Calculated properties

MgS2Zn in P-4m2, tetragonal by r2SCAN+rVV10 => V/N 20.9 Å3/atom
Ag2CdGeSe4 in I-4, tetragonal by HSE06 hybrid DFT => E_form -0.42 eV atom⁻¹
CuO8P2Pb2 in P-1, triclinic, temperature: 300 by r2SCAN+U (remark: without scattering by spins) => lattice thermal conductivity along the most conductive direction at 300 K (BTE, r2SCAN+U) 1.81 W/(m K), r2SCAN+U BTE mean phonon thermal conductivity at 300 K neglecting phonon-isotope scattering 1.33 W/(m K), BTE-calculated LTC along the a axis at 300 K using r2SCAN+U 1.31 W/(m K), b-axis lattice thermal conductivity κl at T = 300 K from Boltzmann transport theory at the r²SCAN+U level 1.75 W/(m K), κph ∥ c (300 K, BTE, r2SCAN with Hubbard U) 1.11 W/(m K)
Ga3InMg6 in P2_1/m, monoclinic by r2SCAN meta-GGA => V/N 20.0 Å3/atom
Zr2AlN in Cmcm by r2SCAN meta-GGA => V/N 15.9 Å3/atom
NbO4Si in Pmmn, orthorhombic by HSE06 hybrid DFT => net magnetic moment μ 0.00 μB per atom
Ba2F6Zn in I4/mmm, tetragonal by r2SCAN meta-GGA => net magnetic moment μ 0.00 μB per atom
Au6CaSi2 in P4/mmm, tetragonal by r2SCAN, with independent particles => imaginary refractive index k of the film at 193 nm 1.45, thin-film refractive index (n) at λ = 193 nm 1.42
Sb3SiZr2 in P2_1/m, monoclinic by r2SCAN meta-GGA => rigidity modulus 66 GPa, elastic modulus 160 GPa
BaCaMgP2 in Cmc21 by TASK => calculated min. direct gap minus Eg (TASK mGGA) 0.22 eV
Ba2CaO15Sr2Ti5(010) in Amm2, orthorhombic by r2SCAN meta-GGA => surface energy γ 1.15 J/m^2
Ca2Ni3O8 in C2/m, monoclinic by an optimally tuned hybrid (PBE-based) => excess of the minimum direct energy gap over Eg as predicted by the optimally tuned hybrid 0.23 eV, short-range HFX fraction αSR (tuned) 14.8 %, position variance ⟨r²⟩ − ⟨r⟩² of the tuning Wannier function 0.95 Å²
CNZr4(211) in Imma, orthorhombic by DFT (PBEsol) => surface energy γ 2.15 J/m^2
wurtzite-stannite Cu2CdGeS4 in Pmn21 by ensemble Monte Carlo (on r2SCAN's valleys corrected by HSE06) => transient electron drift velocity averaged over the initial 50 nm at 100 kV/cm 2.73 10⁷ cm/s, electron drift velocity vd at E = 100 kV/cm 0.91 10⁷ cm/s
AuBa2Bi in Fm-3m, cubic, wavelength: 850, thickness: 1500, diameter: 30, bias: 3, gap: HSE06, bands: hse06, electron mobility: 150, hole mobility: 110 by HSE06, with r2SCAN's spin-orbit correction (remark: with an input set by hand) => calculated bandgap of the photodiode absorber 0.56 eV
In2SnTe in I-42d by HSE06+D3 => highest zone-centre vibrational wavenumber from HSE06, excluding the LO shift 210 cm⁻¹